Relaxed structures from a DFT study of Mo on Si's site at the 30° Shockley partial in Si (Fd-3m)

They can include metastable forms and reference structures, such as a clean host or a free molecule. Learned potentials proposed many of the starting structures, and made any amorphous part.

The defect in the dipole's cell (MoSi575, charge -2), relaxed in r2SCAN:
576
Lattice="20.5541 -18.8822 0.9265 19.5229 18.8822 -0.7957 0 0 15.3992" pbc="T T T"
Si 11.999 9.016 -0.338
Si 27.573 9.833 -0.258
Si 16.509 5.881 -0.165
Si 25.396 6.672 -0.17
Si 18.712 9.021 -0.151
Si 25.37 9.022 -0.183
Si 14.247 9.777 -0.24
Si 14.273 12.131 -0.234
Si 16.562 3.526 -0.093
Si 23.248 3.527 -0.069
Si 23.186 5.881 -0.126
Si 18.735 6.664 -0.131
Si 20.936 9.805 -0.14
Si 20.939 12.163 -0.113
Si 16.501 12.943 -0.139
Si 23.159 12.95 -0.133
Si 16.556 15.302 -0.059
Si 23.19 15.306 -0.067
Si 21.039 2.738 -0.049
Si 18.786 16.104 -0.025
Si 12.385 -0.411 0.141
Si 14.56 0.387 0.065
Si 21.145 0.384 0.059
Si 25.792 -2.744 0.243
Si 12.43 -2.777 0.268
Si 10.293 -6.028 0.443
Si 10.289 -3.721 0.44
Si 30.329 -3.484 0.408
Si 30.324 -5.865 0.478
Si 8.052 -6.719 0.559
Si 5.874 -2.772 0.673
Si 32.6 -2.797 0.724
Si 5.94 -0.391 0.851
Si 3.771 0.405 0.95
Si 39.411 -0.405 1.13
Si 4.052 2.759 1.171
Si 6.323 3.524 1.245
Si 37.166 0.36 1.27
Si 6.373 5.887 1.318
Si 33.077 -0.588 1.475
Si 33.155 5.911 1.522
Si 8.624 6.638 1.511
Si 33.181 3.567 1.559
Si 28.713 6.73 1.617
Si 28.696 9.065 1.637
Si 10.876 9.822 1.56
Si 9.182 -0.621 1.72
Si 10.953 2.692 1.677
Si 30.971 2.866 1.678
Si 13.142 5.874 1.67
Si 26.521 5.899 1.742
Si 15.376 6.66 1.745
Si 15.365 9.019 1.714
Si 13.179 3.512 1.756
Si 26.576 3.545 1.797
Si 19.854 5.878 1.804
Si 22.072 6.663 1.799
Si 22.045 9.016 1.783
Si 17.595 9.807 1.77
Si 24.261 9.8 1.752
Si 24.256 12.15 1.775
Si 17.605 12.167 1.795
Si 19.835 12.953 1.82
Si 24.517 0.388 1.941
Si 17.694 2.741 1.856
Si 24.378 2.743 1.855
Si 19.913 3.523 1.864
Si 19.878 15.311 1.89
Si 22.104 16.104 1.88
Si 15.611 -0.4 2.039
Si 22.306 -0.4 1.973
Si 29.052 -0.367 2.011
Si 11.247 0.366 2.038
Si 17.82 0.389 1.999
Si 20.143 -15.34 2.104
Si 20.2 -3.535 2.109
Si 15.738 -2.753 2.127
Si 22.419 -2.753 2.111
Si 17.908 -16.148 2.16
Si 20.224 -12.98 2.169
Si 15.827 -12.162 2.231
Si 22.456 -12.188 2.175
Si 15.831 -9.814 2.243
Si 22.49 -9.826 2.199
Si 18.045 -9.028 2.201
Si 24.724 -9.042 2.24
Si 18.029 -6.675 2.183
Si 24.728 -6.677 2.215
Si 13.58 -5.902 2.248
Si 20.247 -5.89 2.168
Si 13.537 -3.55 2.194
Si 26.942 -3.518 2.201
Si 26.961 -5.886 2.287
Si 9.171 -2.88 2.331
Si 29.18 -2.718 2.289
Si 29.202 -9.865 2.391
Si 11.397 -9.057 2.361
Si 11.383 -6.721 2.377
Si 31.45 -6.686 2.438
Si 31.158 0.641 2.419
Si 6.945 -5.953 2.503
Si 6.961 -3.614 2.548
Si 33.711 -5.986 2.601
Si 33.796 -3.66 2.583
Si 7.247 0.365 2.699
Si 35.992 -2.747 2.763
Si 2.69 -0.409 2.862
Si 0.492 0.389 2.919
Si 35.764 -0.372 3.11
Si 7.473 2.704 3.152
Si 34.098 2.461 3.432
Si 32.042 6.727 3.445
Si 9.748 3.429 3.533
Si 29.82 3.732 3.547
Si 9.756 5.82 3.471
Si 29.799 6.039 3.55
Si 11.999 9.024 3.516
Si 11.993 6.644 3.568
Si 14.241 9.802 3.629
Si 27.59 9.816 3.591
Si 14.258 12.166 3.637
Si 14.327 2.733 3.723
Si 27.689 2.772 3.718
Si 16.504 5.879 3.689
Si 23.197 5.881 3.722
Si 18.731 6.663 3.72
Si 25.408 6.674 3.675
Si 18.712 9.021 3.699
Si 25.377 9.025 3.667
Si 20.936 9.807 3.71
Si 20.944 12.166 3.734
Si 16.491 12.968 3.715
Si 23.168 12.951 3.715
Mo 33.295 0.026 3.834
Si 27.768 0.406 3.833
Si 21.047 2.74 3.797
Si 16.555 3.522 3.76
Si 23.256 3.526 3.775
Si 16.528 15.333 3.767
Si 23.21 15.31 3.777
Si 18.768 16.111 3.821
Si 18.978 -0.396 3.915
Si 25.585 -0.393 3.902
Si 14.449 0.384 3.946
Si 21.186 0.387 3.895
Si 21.256 -16.124 4.01
Si 23.501 -15.327 4.028
Si 19.075 -2.75 4.023
Si 12.233 -0.428 4.048
Si 16.745 -15.387 4.088
Si 16.883 -13.016 4.135
Si 23.572 -12.967 4.099
Si 19.104 -12.2 4.099
Si 19.142 -9.835 4.121
Si 21.367 -9.043 4.119
Si 21.364 -6.682 4.101
Si 16.915 -5.889 4.107
Si 23.591 -5.898 4.124
Si 16.865 -3.537 4.052
Si 23.555 -3.539 4.056
Si 12.423 -2.773 4.125
Si 25.779 -2.744 4.09
Si 25.815 -12.19 4.159
Si 25.852 -9.821 4.177
Si 14.723 -9.023 4.174
Si 14.704 -6.676 4.161
Si 28.118 -6.655 4.235
Si 30.448 -3.44 4.228
Si 12.517 -9.827 4.255
Si 28.092 -9.038 4.287
Si 10.251 -5.91 4.3
Si 30.355 -5.828 4.325
Si 10.23 -3.55 4.303
Si 8.051 -6.721 4.411
Si 32.728 -2.583 4.359
Si 5.914 -2.791 4.514
Si 6.116 -0.429 4.638
Si 3.904 0.389 4.747
Si 30.986 0.765 4.828
Si 39.407 -0.4 4.934
Si 37.183 0.383 4.948
Si 4.074 2.753 5.006
Si 6.34 3.518 5.077
Si 6.386 5.887 5.157
Si 33.151 3.659 5.268
Si 30.931 2.994 5.44
Si 33.143 5.983 5.359
Si 8.634 6.647 5.356
Si 10.885 9.849 5.411
Si 10.926 2.678 5.543
Si 13.134 5.865 5.524
Si 28.71 6.729 5.518
Si 28.696 9.065 5.514
Si 13.165 3.497 5.611
Si 26.568 3.545 5.641
Si 26.516 5.899 5.6
Si 15.37 6.656 5.599
Si 22.075 6.662 5.644
Si 15.362 9.019 5.566
Si 22.045 9.015 5.631
Si 17.594 9.808 5.618
Si 24.261 9.798 5.601
Si 24.253 12.147 5.628
Si 17.607 12.17 5.635
Si 29.038 -0.313 5.708
Si 17.699 2.741 5.702
Si 24.37 2.744 5.709
Si 19.917 3.524 5.71
Si 19.857 5.879 5.651
Si 19.838 12.956 5.664
Si 19.881 15.316 5.726
Si 22.111 16.108 5.718
Si 15.645 -0.401 5.845
Si 22.284 -0.4 5.849
Si 17.845 0.389 5.82
Si 24.486 0.39 5.824
Si 20.15 -15.33 5.945
Si 17.918 -16.135 5.958
Si 20.227 -12.97 6.01
Si 22.459 -12.177 6.022
Si 22.494 -9.816 6.046
Si 18.048 -9.02 6.049
Si 18.029 -6.668 6.035
Si 20.247 -5.888 6.019
Si 13.544 -3.554 6.043
Si 20.199 -3.534 5.96
Si 26.984 -3.491 6.033
Si 15.743 -2.754 5.969
Si 22.417 -2.753 5.961
Si 32.324 -0.798 5.969
Si 11.092 0.347 5.99
Si 15.829 -12.141 6.064
Si 15.834 -9.797 6.091
Si 24.73 -9.03 6.089
Si 24.739 -6.663 6.062
Si 13.585 -5.906 6.091
Si 26.975 -5.864 6.128
Si 29.24 -2.66 6.078
Si 29.212 -9.851 6.238
Si 11.398 -9.062 6.187
Si 11.386 -6.726 6.18
Si 31.461 -6.649 6.289
Si 9.146 -2.871 6.31
Si 6.94 -5.956 6.358
Si 6.944 -3.619 6.426
Si 33.716 -3.465 6.418
Si 33.696 -5.855 6.454
Si 35.984 -2.749 6.636
Si 7.085 0.394 6.65
Si 2.737 -0.401 6.651
Si 0.532 0.396 6.706
Si 36.168 -0.39 6.922
Si 9.138 -0.618 6.965
Si 34.011 0.528 7.039
Si 7.445 2.724 7.021
Si 34.157 2.866 7.207
Si 9.75 5.83 7.323
Si 32.036 6.738 7.305
Si 9.733 3.442 7.388
Si 29.84 3.595 7.432
Si 29.831 5.945 7.421
Si 11.99 6.65 7.417
Si 12 9.031 7.361
Si 27.576 9.83 7.444
Si 16.511 5.881 7.536
Si 25.397 6.671 7.529
Si 18.713 9.023 7.547
Si 25.372 9.021 7.518
Si 14.236 9.829 7.467
Si 14.252 12.206 7.467
Si 27.876 0.423 7.644
Si 14.341 2.732 7.569
Si 21.039 2.738 7.649
Si 27.669 2.77 7.573
Si 16.564 3.525 7.608
Si 23.248 3.527 7.627
Si 23.187 5.881 7.574
Si 18.736 6.665 7.568
Si 20.937 9.807 7.559
Si 20.939 12.165 7.584
Si 16.5 12.965 7.559
Si 23.16 12.951 7.565
Si 16.549 15.327 7.624
Si 23.188 15.309 7.629
Si 25.666 -0.391 7.734
Si 18.793 16.111 7.67
Si 21.27 -16.12 7.843
Si 12.385 -0.412 7.843
Si 18.939 -0.4 7.776
Si 14.561 0.386 7.767
Si 21.147 0.384 7.754
Si 16.87 -15.298 7.913
Si 23.515 -15.328 7.864
Si 23.578 -12.967 7.94
Si 19.137 -12.166 7.945
Si 21.374 -6.67 7.949
Si 16.857 -3.536 7.904
Si 23.568 -3.53 7.899
Si 19.068 -2.752 7.874
Si 25.801 -2.744 7.924
Si 16.917 -12.945 7.976
Si 25.823 -12.194 8.002
Si 19.158 -9.81 7.969
Si 25.855 -9.822 8.023
Si 14.716 -9.027 8.027
Si 21.381 -9.028 7.969
Si 14.693 -6.678 8.016
Si 16.906 -5.889 7.959
Si 23.601 -5.889 7.97
Si 12.43 -2.778 7.969
Si 12.499 -9.804 8.117
Si 28.094 -9.034 8.134
Si 28.111 -6.65 8.083
Si 10.295 -6.031 8.144
Si 10.289 -3.723 8.141
Si 30.368 -3.419 8.092
Si 30.345 -5.817 8.179
Si 8.053 -6.721 8.26
Si 5.873 -2.772 8.37
Si 32.624 -2.635 8.38
Si 5.936 -0.39 8.543
Si 3.767 0.409 8.635
Si 39.537 -0.404 8.774
Si 37.348 0.405 8.826
Si 4.054 2.763 8.864
Si 6.326 3.528 8.942
Si 32.888 -0.325 8.992
Si 6.377 5.894 9.014
Si 33.127 3.63 9.188
Si 33.138 5.965 9.214
Si 8.628 6.649 9.209
Si 28.705 6.74 9.338
Si 28.692 9.074 9.35
Si 10.886 9.845 9.259
Si 9.176 -0.621 9.423
Si 10.952 2.692 9.376
Si 30.92 2.89 9.379
Si 13.143 5.875 9.367
Si 26.516 5.901 9.448
Si 15.375 6.667 9.439
Si 15.361 9.03 9.404
Si 13.179 3.513 9.455
Si 26.562 3.546 9.502
Si 19.857 5.877 9.503
Si 22.074 6.662 9.499
Si 22.046 9.016 9.482
Si 17.594 9.811 9.466
Si 24.262 9.8 9.452
Si 17.605 12.172 9.488
Si 24.256 12.151 9.474
Si 19.836 12.955 9.517
Si 28.869 -0.37 9.649
Si 24.503 0.39 9.641
Si 17.698 2.737 9.555
Si 24.366 2.744 9.557
Si 19.916 3.521 9.564
Si 19.881 15.314 9.588
Si 22.108 16.107 9.58
Si 15.615 -0.401 9.74
Si 22.298 -0.4 9.676
Si 11.243 0.366 9.738
Si 17.826 0.386 9.7
Si 17.956 -16.109 9.813
Si 20.184 -15.32 9.789
Si 20.202 -3.534 9.806
Si 15.739 -2.754 9.828
Si 22.422 -2.753 9.806
Si 20.241 -12.962 9.859
Si 15.831 -12.152 9.922
Si 22.471 -12.179 9.87
Si 15.831 -9.804 9.942
Si 22.496 -9.818 9.896
Si 18.048 -9.023 9.899
Si 24.729 -9.038 9.937
Si 18.03 -6.67 9.882
Si 24.727 -6.675 9.912
Si 20.249 -5.889 9.866
Si 13.538 -3.55 9.895
Si 26.935 -3.521 9.896
Si 13.581 -5.902 9.95
Si 26.96 -5.886 9.982
Si 9.171 -2.881 10.031
Si 29.163 -2.704 9.963
Si 30.933 0.622 9.969
Si 29.209 -9.849 10.088
Si 11.396 -9.054 10.071
Si 11.382 -6.718 10.084
Si 31.465 -6.652 10.134
Si 6.945 -5.952 10.204
Si 6.96 -3.613 10.247
Si 33.708 -5.879 10.318
Si 33.743 -3.504 10.333
Si 7.234 0.365 10.4
Si 36.013 -2.767 10.492
Si 2.708 -0.406 10.562
Si 0.519 0.398 10.619
Si 36.292 -0.414 10.753
Si 34.137 0.398 10.899
Si 7.469 2.705 10.851
Si 34.209 2.775 11.063
Si 9.745 3.429 11.231
Si 9.754 5.821 11.168
Si 32.04 6.721 11.162
Si 11.999 9.023 11.21
Si 29.81 3.721 11.272
Si 29.799 6.031 11.266
Si 11.992 6.643 11.264
Si 14.24 9.806 11.317
Si 27.587 9.821 11.3
Si 14.258 12.175 11.324
Si 14.327 2.732 11.421
Si 27.673 2.769 11.427
Si 16.505 5.875 11.38
Si 23.196 5.88 11.425
Si 18.731 6.661 11.416
Si 25.407 6.674 11.383
Si 18.713 9.019 11.394
Si 25.376 9.025 11.37
Si 20.936 9.807 11.408
Si 20.944 12.167 11.434
Si 16.498 12.953 11.418
Si 23.167 12.953 11.414
Si 21.046 2.739 11.501
Si 16.556 3.519 11.455
Si 23.255 3.525 11.482
Si 16.544 15.314 11.493
Si 23.211 15.313 11.478
Si 18.785 16.105 11.53
Si 18.984 -0.397 11.621
Si 25.558 -0.397 11.614
Si 14.45 0.383 11.645
Si 21.193 0.386 11.605
Si 27.732 0.401 11.551
Si 21.268 -16.116 11.708
Si 23.511 -15.324 11.727
Si 19.077 -2.751 11.723
Si 12.233 -0.428 11.747
Si 16.89 -15.31 11.772
Si 16.922 -12.955 11.831
Si 23.575 -12.964 11.799
Si 19.142 -12.172 11.796
Si 19.154 -9.815 11.821
Si 21.378 -9.033 11.819
Si 21.365 -6.676 11.8
Si 16.916 -5.891 11.809
Si 23.592 -5.897 11.822
Si 16.866 -3.538 11.752
Si 23.549 -3.54 11.755
Si 12.422 -2.773 11.825
Si 25.771 -2.747 11.787
Si 25.818 -12.19 11.858
Si 25.851 -9.821 11.876
Si 14.724 -9.027 11.879
Si 14.704 -6.678 11.864
Si 28.106 -6.661 11.934
Si 12.517 -9.83 11.967
Si 28.092 -9.041 11.986
Si 10.25 -5.909 12.004
Si 30.345 -5.842 12.024
Si 10.229 -3.549 12.005
Si 30.365 -3.452 11.955
Si 8.049 -6.716 12.115
Si 5.914 -2.789 12.214
Si 32.651 -2.733 12.289
Si 6.105 -0.427 12.346
Si 30.966 0.609 12.43
Si 3.887 0.389 12.466
Si 39.488 -0.41 12.667
Si 37.301 0.391 12.74
Si 4.068 2.752 12.712
Si 33.001 -0.419 12.794
Si 6.335 3.514 12.779
Si 6.382 5.882 12.859
Si 33.153 3.597 13.021
Si 30.949 2.861 13.102
Si 33.15 5.939 13.063
Si 8.63 6.639 13.055
Si 10.881 9.831 13.109
Si 10.924 2.678 13.24
Si 13.133 5.861 13.22
Si 28.714 6.724 13.229
Si 15.367 9.003 13.249
Si 28.697 9.062 13.217
Si 13.164 3.495 13.308
Si 26.519 5.896 13.306
Si 15.372 6.645 13.287
Si 22.072 6.662 13.345
Si 22.043 9.016 13.331
Si 17.596 9.798 13.314
Si 24.258 9.8 13.301
Si 24.251 12.149 13.328
Si 17.611 12.157 13.339
Si 29.02 -0.355 13.409
Si 17.698 2.741 13.401
Si 24.373 2.742 13.417
Si 19.915 3.524 13.412
Si 26.572 3.54 13.358
Si 19.855 5.879 13.35
Si 19.839 12.953 13.367
Si 19.89 15.313 13.438
Si 22.115 16.108 13.423
Si 15.645 -0.402 13.544
Si 17.844 0.389 13.521
Si 22.296 -0.4 13.564
Si 24.505 0.389 13.554
Si 17.948 -16.121 13.685
Si 20.175 -15.325 13.653
Si 20.234 -12.966 13.717
Si 22.464 -12.178 13.725
Si 22.493 -9.818 13.748
Si 18.028 -6.673 13.737
Si 20.246 -5.891 13.721
Si 13.544 -3.555 13.743
Si 20.198 -3.535 13.662
Si 26.938 -3.514 13.746
Si 15.744 -2.755 13.669
Si 22.417 -2.754 13.665
Si 11.092 0.347 13.688
Si 15.834 -12.16 13.775
Si 15.832 -9.81 13.795
Si 18.047 -9.027 13.752
Si 24.726 -9.037 13.79
Si 24.728 -6.673 13.762
Si 13.585 -5.907 13.792
Si 26.962 -5.884 13.831
Si 29.174 -2.699 13.808
Si 29.206 -9.861 13.938
Si 11.399 -9.066 13.896
Si 11.387 -6.729 13.883
Si 31.454 -6.671 13.989
Si 9.145 -2.869 14.01
Si 6.937 -5.951 14.059
Si 6.942 -3.616 14.127
Si 33.706 -5.926 14.171
Si 33.743 -3.565 14.219
Si 35.997 -2.774 14.356
Si 2.721 -0.403 14.385
Si 7.083 0.392 14.353
Si 0.505 0.387 14.478
Si 9.139 -0.617 14.663
Si 36.16 -0.409 14.653
Si 7.443 2.721 14.722
Si 33.95 0.365 14.849
Si 34.153 2.744 14.947
Si 9.747 5.823 15.023
Si 32.052 6.703 15.016
Si 9.731 3.437 15.088
Si 29.889 3.539 15.119
Si 29.85 5.902 15.107
Si 11.988 6.639 15.115
Si 14.339 2.733 15.268
Si 27.701 2.759 15.277
Si 27.968 0.417 15.403
Si 18.937 -0.399 15.477
Si 25.725 -0.389 15.459
Si 21.26 -16.126 15.566
Si 16.852 -15.344 15.64
Si 23.507 -15.335 15.574
Si 23.571 -12.975 15.646
Si 16.856 -3.538 15.604
Si 23.561 -3.531 15.606
Si 19.066 -2.752 15.575
Si 16.906 -12.98 15.689
Si 19.127 -12.184 15.651
Si 25.815 -12.204 15.705
Si 19.151 -9.824 15.673
Si 25.845 -9.835 15.725
Si 14.717 -9.034 15.729
Si 21.376 -9.035 15.671
Si 14.693 -6.684 15.715
Si 21.371 -6.676 15.651
Si 16.905 -5.892 15.66
Si 23.599 -5.892 15.674
Si 12.506 -9.829 15.816
Si 28.083 -9.056 15.836
Si 28.092 -6.678 15.785
